DFT results

Crystal  Space group  Functional  Result
Sr3HgIn  Cmcm  r²SCAN  interband contribution to ε_2 at 3 eV 4.0; interband contribution to ε_2 at 5 eV 3.9
OsTc₄Ta₅  P4/mmm  r²SCAN  interband contribution to ε_2 at 3 eV 28; interband contribution to ε_2 at 5 eV 19
NiLa₆Ge₂  P6̄2m  r²SCAN  interband contribution to ε_2 at 3 eV 13; interband contribution to ε_2 at 5 eV 5.8
GaZn₅Pt₆  Immm  r²SCAN  interband contribution to ε_2 at 0.5 eV 28; interband contribution to ε_2 at 0.75 eV 12; interband contribution to ε_2 at 1 eV 12; interband contribution to ε_2 at 1.25 eV 16; interband contribution to ε_2 at 1.5 eV 14; interband contribution to ε_2 at 2 eV 12
Y₂Ca  P3̄m1  r²SCAN  interband contribution to ε_2 at 3 eV 5.9; interband contribution to ε_2 at 5 eV 2.6
Mg4Pt3Ag  R-3m  r²SCAN  interband contribution to ε_2 at 0.5 eV 100; interband contribution to ε_2 at 0.75 eV 76; interband contribution to ε_2 at 1 eV 28; interband contribution to ε_2 at 1.25 eV 15; interband contribution to ε_2 at 1.5 eV 11; interband contribution to ε_2 at 2 eV 13
IrRh₄Mg  C2/m  r²SCAN  interband contribution to ε_2 at 3 eV 15; interband contribution to ε_2 at 5 eV 5.0
Ga₂Cu₂La  I4/mmm  r²SCAN  interband contribution to ε_2 at 0.5 eV 56; interband contribution to ε_2 at 0.75 eV 39; interband contribution to ε_2 at 1 eV 28; interband contribution to ε_2 at 1.25 eV 19; interband contribution to ε_2 at 1.5 eV 14; interband contribution to ε_2 at 2 eV 8.1
Sc₆P₅Se  C2/m  r²SCAN  interband contribution to ε_2 at 3 eV 11; interband contribution to ε_2 at 5 eV 9.7
NiHoB₄  I4/mmm  r²SCAN  interband contribution to ε_2 at 0.5 eV 46; interband contribution to ε_2 at 0.75 eV 40; interband contribution to ε_2 at 1 eV 23; interband contribution to ε_2 at 1.25 eV 22; interband contribution to ε_2 at 1.5 eV 21; interband contribution to ε_2 at 2 eV 17
InPd₈Ca₃  R3m  r²SCAN  interband contribution to ε_2 at 3 eV 9.7; interband contribution to ε_2 at 5 eV 5.7
cubic iron monogermanide  -  r²SCAN  interband contribution to ε_2 at 3 eV 17; interband contribution to ε_2 at 5 eV 15